single molybdenum adatom at a close-packed step of Au(100) by r2SCAN+rVV10 (remark: this method missed its lab check on barriers; the adatom is metastable, as it's lower once it enters or rearranges the surface) => edge-diffusion activation barrier at the lower step edge (hop mechanism) 0.454 eV
a single Ta adatom at a B step (with a triangular microfacet) of Al(111) by r2SCAN+rVV10 (remark: this method missed its lab check on barriers; the adatom is metastable, as it's lower once it enters or rearranges the surface; it may sink or react before it hops; the adatom is partly embedded, or the surface buckles under it) => edge-diffusion activation barrier at the lower step edge (hop mechanism) 0.257 eV
stepped V(110) with a close-packed step and a single V adatom by r2SCAN+rVV10 (remark: this method missed its lab check on barriers; the program warned about an electronic state; functionals disagree on its spin) => edge-diffusion activation barrier at the lower step edge (hop mechanism) 0.205 eV